{"formula": "Mo", "sg": "Im-3m", "case": "randomly placed W atoms on Mo sites, 25.0 per 100 lattice sites", "xc": "r²SCAN on PBEsol geometries", "approximate relative contribution of molybdenum to the PDOS at E_F [%]": 78, "approximate relative contribution of tungsten to the PDOS at E_F [%]": 22}
{"formula": "bixbyite O₃Sc₂", "case": "F–N defect pair (F_{O}–N_{O}), most stable geometry for each charge state", "xc": "hybrid DFT (HSE06)", "remark": "not checked against measurements", "charge-state +1 relaxation volume, Fermi level pinned to the valence band edge [Å³]": 3.7, "relaxation volume ΔV_rel of the +1 charge state, Fermi energy at the conduction band edge [Å³]": 5.0}
{"formula": "the aqueous oxidation of the Si-H bond of Si(SiH3)3-H (a cluster model of silicon) by H2O2", "case": "no further explicit waters, etchant at 1 mol/L, one-step oxidation", "xc": "PBE0-D3(BJ)/SMD//B3LYP-D4", "remark": "this method missed its lab check", "ΔG(separated reactants → reactant complex) at 25 °C [kJ/mol]": 23.6, "Gibbs free energy change from the separated reactants to the product complex at 25 °C [kJ/mol]": -383.0}
{"formula": "α-Al₂O₃", "case": "Cl–Mg defect pair (Cl_{O}–Mg_{Al}), charge +1, spin 1/2, about C1 symmetry, nucleus: O with 3 Al at 1.85 to 1.96 Å and 1 Mg at 2.22 Å, 2.65 Å from the atom with the most spin", "xc": "r²SCAN on HSE06 geometries", "remark": "this charge is never the stable one; in a test radical the isotropic part was over 25% off the all-electron value", "Fermi contact hyperfine coupling a_iso of ¹⁷O [MHz]": -5.96, "axial component of the ¹⁷O hyperfine tensor, (A∥ − A_iso)/2 [MHz]": -6.50}
{"formula": "Hf–O bond cleavage in Hf(OH)₃-OHf(OH)₃ (a cluster model of HfO₂) by OH⁻ in aqueous solution", "case": "explicit solvation by 6 extra waters, 1 molar etchant, hydrolytic mechanism", "xc": "ωB97M-V/SMD//B3LYP-D4", "remark": "this method missed its lab check; the metal has fewer neighbors than in many solids, so may react far more easily than its film; the metal may hold too few waters; ωB97M-V's barriers on metals are below measured ones; forms with a further bridge, which can be much lower, were left out", "electronic part (gas phase) of the Gibbs activation barrier at 25 °C [kJ/mol]": 27.3, "solvation contribution to the Gibbs free energy of activation (implicit solvent, 25 °C) [kJ/mol]": 22.9, "ΔZPVE term in ΔG‡ (25 °C) [kJ/mol]": -1.0, "thermal enthalpy term in the activation free energy at 25 °C [kJ/mol]": -2.1, "entropic contribution (−TΔS‡) to the Gibbs free energy of activation at 25 °C [kJ/mol]": 3.9}
{"formula": "(Ca, Si) co-doped layered hexagonal Al₀.₇₅Sc₀.₂₅N with 2.08% Ca and 2.08% Si on the cation sites, layers held flat", "case": "σ = 0, single SQS configuration, Al₃₄Sc₁₂SiCaN₄₈", "xc": "HSE06 on r²SCAN+rVV10 geometries", "remark": "not checked against measurements", "ΔE_VBM with respect to the wurtzite phase (aligned at anion sites) [eV]": 1.14, "ΔE_c relative to wurtzite (anion-aligned) [eV]": -0.42}
{"formula": "β-phase Si₃N₄(0001) (areal densities: OH 6.0 nm⁻², NH 6.0 nm⁻²)", "case": "ordered monolayer of the silanetriol C6H7F9O3Si (O-H* + R-Si(OH)3 → O-Si(OH)2R* + H2O, R = 1H,1H,2H,2H-perfluorohexyl), 2 molecules/nm², 1 per cell", "xc": "r²SCAN+rVV10 on rev-vdW-DF2 geometries", "remark": "this kind of calculation missed its lab check; such changes were mostly too negative; the silanes aren't cross-linked", "surface-dipole contribution to the work function change on coating (vacuum-level step, no band bending) [eV]": -1.41}
{"formula": "ordered AlSb₀.₇₅As₀.₂₅", "sg": "P4̄3m", "case": "Fe substitutional on Al (Fe_{Al}), ordered phase of the alloy", "xc": "hybrid DFT (HSE06)", "remark": "this method missed its lab check", "max. stable charge state q [e]": 0.00, "lowest stable charge state [e]": -1}